With DD-RSH-CAM, we obtain for the point defect Sb_In in ordered In0.125Al0.875N (space group Cm) (an ordered alloy) a q_max (stable charge states) of 2 e.

Calculations on the reaction Ru(C2H5)Cp(CO)2* + O* → Ru(C2H5)Cp(CO)* + CO2* on Ru(0001) with optB88-vdW//rev-vdW-DF2 (remark: this method puts whole depositions too far uphill) yield a reaction energy with each species adsorbed separately of 0.86 eV.

With r²SCAN on r²SCAN+rVV10 geometries, we obtain for a C atom (in C5H5Mg; bonded to H, 2 C and Mg; one of 5 alike) of the adsorbed product of the step O-H* + MgCp2 → O-Mg(C5H5)* + CpH on hydroxylated α-cristobalite SiO2(101) (single silanols, 4.9 OH/nm²) (coverage 0.61 per nm²) (remark: the product may have lower forms) a ground-state q_Bader(C) of -0.21 e, a Bader charge on C in the core-hole state, including the charge of the hole of -1.27 e, a screening electrons gained by the adsorbate with the core hole (Bader count, which overstates charge transfer) of 0.06 and an initial-state ΔBE(C 1s) range across like atoms (max − min) of 0.11 eV.

With transition-state theory on rev-vdW-DF2//r²SCAN+rVV10 (no better than guessing on published processes), we obtain for the initial uptake of HfCl4 with no inhibitor on (100)-oriented Cu2O carrying 5.6 OH/nm² in bridge sites (simulating copper's native oxide) relative to an amorphous SiO2 substrate carrying 4.1 OH/nm² (precursor at 10 Pa) (remark: this method missed its lab check on sticking probabilities; first steps on ideal surfaces, not a film's selectivity; one patch of a glass that a learned potential made; the slab has a lower form; this approach missed its lab check on selectivity) a decades of uptake selectivity, oxidised Cu over SiO2, at 150 °C of 0.0, a decades of uptake selectivity, oxidised Cu over SiO2, at 250 °C of 0.3 and a decades of uptake selectivity, oxidised Cu over SiO2, at 350 °C of 0.7.